Simulation summary

According to r2SCAN, a H interstitial next to an O vacancy (Hᵢ–V_{O}) in cubic yttrium oxide (charge -1, C1 symmetry, local vibrational mode: the 3rd highest of 3) has an isotope shift of the harmonic wavenumber (D in place of the defect's H) of -279.5 cm-1 and a harmonic H/D wavenumber ratio (D in place of the defect's H) of 1.377. At the r2SCAN level, a Zn atom (bonded to 4 O; 3.39 Å from the defect) at an O vacancy (charge 0; the missing O was bonded to 2 Ga and 1 Zn; nearest metals Ga at 1.5 Å, Ga at 1.5 Å, Zn at 2.1 Å, Zn at 3.0 Å and Zn at 3.4 Å) in amorphous Ga-Zn oxide (Ga:Zn = 1:5) (remark: such values missed their lab check; a learned potential made the glass; the sign means little, as η is near 1) shows a quadrupole coupling C_Q of ⁶⁷Zn of 17.6 MHz and a field-gradient asymmetry η of 0.94. According to r²SCAN+rVV10, wurtzite AlN with Zr on 6.25% of the cation sites and compensating vacancies on 2.08% of the cation sites ((0001) film at -3% biaxial strain, one quasi-random Al44Zr3N48 cell, lowest unconstrained path found for polarization reversal in 48 formula units) has a volume per cation site (at the transition state) of 20.97 Å³, a c/a ratio (at the transition state) of 1.699 and a calculated band gap (at the transition state) of 3.33 eV. At the optB88-vdW on rev-vdW-DF2 geometries level, an ordered monolayer of the sulfonic acid C12H26O3S (R-SO3H → RSO3* + ½ H2, R = dodecyl) on adsorbate-free Ni(111) surface (Γ = 3.85 molecules nm⁻², 1/cell) (remark: not checked against measurements; uncertain by about 0.2 μB) shows a change in the ferromagnetic slab's spin moment on coating of 0.2 μB per molecule. At the HSE06 level, a H interstitial next to Ge replacing Al (Hᵢ–Ge_{Al}) in wurtzite aluminum nitride in No. 186 (charge -1, spin 1/2, about Cs symmetry, nucleus: Al with 4 N at 1.87 to 1.90 Å, 6.23 Å from the atom with the most spin, mean of 2 alike) (remark: this charge is never the stable one) shows a quadrupole coupling eQVzz/h of ²⁷Al of 2.28 MHz, a field-gradient asymmetry η of 0.30, a net spin on the atom (in its Voronoi cell) of 0.002 electrons and a net s spin on the atom (in its PAW sphere) of 0.001 electrons. According to PBEsol on r²SCAN geometries, Re diffusion by exchange with a vacancy in ruthenium monosilicide (RuSi) in No. 221 (substitutional on the Si site, paired with V_Si) (remark: the same calculation in r2SCAN missed its lab check; may not be converged with the cell's size) has an activation energy of diffusion at a fixed vacancy concentration of 1.93 eV. At the r²SCAN on r²SCAN+rVV10 geometries level, a C atom (in C4H10AlO; bonded to H, O and 2 C) of the adsorbed product of the step O-H* + AlMe2(OiPr) → O-AlMe(OiPr)* + CH4 on hydroxylated hexagonal La2O3(0001), with 10.0 OH per nm² (coverage 0.83 per nm²) (remark: one of several forms of this termination; the surface is metastable, as it has a lower form; the product may have lower forms) shows a Bader charge of C (ground state) of 0.59 e. According to rev-vdW-DF2, CH₃C(C)NC adsorbed on (110)-oriented, Al/Co-terminated CoAl after prior adsorption of 3.3 AlCl per nm² (0.91 nm² of surface per periodic cell) (remark: this method missed its lab check on clean surfaces; the program warned about an electronic state) has a change in adsorption energy from the clean surface (positive if weaker) of -0.15 eV. At the r2SCAN level, an O atom (bonded to 3 In and 1 Zn; 3.70 Å from the defect) at interstitial H (charge -1; as a hydroxyl; nearest metals In at 2.4 Å, In at 2.5 Å, In at 2.6 Å, Zn at 2.6 Å and In at 2.9 Å) in amorphous In-Zn oxide (In:Zn = 2:1) (remark: not checked against measurements; a learned potential made the glass; the structure isn't a minimum in HSE06; it may ionize in a larger cell; metals trap two of the electrons, and in HSE06 such forms are almost never as stable as charge +1; includes a lasting rearrangement of the glass; without the cell's charged background, about 0.2 eV higher per unit of positive charge; with the core hole its sign may differ) shows an initial-state O 1s binding-energy shift (relative to its element's mean in the defect-free film) of -0.18 eV and an initial-state O 1s binding-energy shift (relative to the same atom without the defect) of 0.09 eV. At the r²SCAN-D4//ωB97X-D3(BJ) level, the gas-phase dissociative electron attachment e⁻ + Pt(CO)2(NCMe) → Pt(CO)(NCMe)⁻ (rearranged) + CO (NCMe: acetonitrile) (remark: not checked against measurements) shows a thermochemical threshold energy at 0 K of 0.21 eV. According to HSE06, Zr replacing Hf next to S replacing O (ZrHf–SO) in monoclinic hafnium oxide in No. 14 (charge +1, spin 1/2, on the O site with 3 Hf at a mean 2.08 Å, about C1 symmetry, nucleus: Zr with 6 O at 2.04 to 2.23 Å and 1 S at 2.89 Å, part of the defect, 2.89 Å from the atom with the most spin) (remark: this charge is never the stable one; the isotropic part is numerically unsure by about 3 MHz; the isotropic part lacks core polarization) has a principal ⁹¹Zr hyperfine value (smallest in size) of -0.95 MHz, a principal ⁹¹Zr hyperfine value (middle in size) of -1.22 MHz and a principal ⁹¹Zr hyperfine value (largest in size) of -10.0 MHz. According to PBEsol on HSE06 geometries, interstitial H (charge 0; spin moment 1 μB; 1.1 Å into the amorphous SiO2 from the interface at the Si face (0001) of 4H-SiC; nearest its centre are H at 0.0 Å, C at 1.1 Å and H at 1.8 Å) in a stack of 4H-SiC with a nitrided SiO₂ dielectric on its polar faces (remark: atoms' shifts narrowly missed their lab check; one small model of the interface) has an initial-state C 1s binding-energy shift caused by the defect (one atom 1.1 Å from the defect's centre) of -0.86 eV, an initial-state Si 2p binding-energy shift caused by the defect (one atom 2.5 Å from the defect's centre, the lower in value of 2 sorts there) of -0.13 eV, an initial-state Si 2p binding-energy shift caused by the defect (one atom 2.5 Å from the defect's centre, the higher in value of 2 sorts there) of -0.06 eV, an initial-state Si 2p binding-energy shift caused by the defect (one atom 2.6 Å from the defect's centre) of -0.37 eV, an initial-state C 1s binding-energy shift caused by the defect (one atom 2.7 Å from the defect's centre) of 0.63 eV and an initial-state O 1s binding-energy shift caused by the defect (one atom 2.8 Å from the defect's centre) of -0.02 eV. At the r2SCAN level, a Zn atom (neighbours O at 2.00, 2.07, 2.15 and 2.34 Å; H at 1.64 Å; nearest metal In at 3.02 Å; 1.64 Å from the defect) at an O vacancy holding one H (charge -1; as H on metal; the missing O was bonded to 1 In and 3 Zn; nearest metals Zn at 1.7 Å, In at 1.8 Å, Zn at 2.2 Å, Zn at 2.5 Å and Zn at 3.5 Å) in amorphous In-Ga-Zn oxide (In:Ga:Zn = 1:1:2) (remark: not checked against measurements; a learned potential made the glass; it may ionize in a larger cell; metals trap two of the electrons, and in HSE06 such forms are almost never as stable as charge +1; without the cell's charged background, about 0.2 eV higher per unit of positive charge; with the core hole its sign may differ) shows an initial-state Zn 1s binding-energy shift (relative to its element's mean in the defect-free film) of 0.44 eV and an initial-state Zn 1s binding-energy shift (relative to the same atom without the defect) of 0.37 eV. At the optB88-vdW//rev-vdW-DF2 level, Si₂Cl₆(ads) on Mo₃Si(110) with Si termination and a precoverage of 8.9 Si/nm² (1.35 nm² of surface per periodic cell) (remark: the same calculation in rev-vdW-DF2 missed its lab check on clean surfaces; it binds differently on the clean surface) shows a change in adsorption energy from the clean surface (positive if weaker) of -0.04 eV. According to r2SCAN, an O atom (bonded to 1 In and 2 Ga; 2.97 Å from the defect) at an O vacancy (charge 0; the missing O was bonded to 1 In, 1 Ga and 1 Zn; nearest metals Ga at 1.7 Å, Zn at 1.7 Å, In at 2.9 Å, Ga at 3.1 Å and Ga at 3.2 Å) in amorphous In-Ga-Zn oxide (In:Ga:Zn = 1:2:1) (remark: not checked against measurements; a learned potential made the glass; includes a lasting rearrangement of the glass; with the core hole its sign may differ) has an initial-state O 1s binding-energy shift (relative to its element's mean in the defect-free film) of 0.82 eV and an initial-state O 1s binding-energy shift (relative to the same atom without the defect) of 0.25 eV. At the optB88-vdW on rev-vdW-DF2 geometries level, an ordered monolayer of the amine C18H39N (R-NH2 → RNH2*, R = octadecyl) on adsorbate-free Ti(0001) surface (Γ = 5.39 molecules nm⁻², 2/cell) (remark: not checked against measurements; r2SCAN+rVV10's magnetism here may be an artefact; noisy by about 0.05 eV) shows a work function of the uncoated surface of 4.58 eV.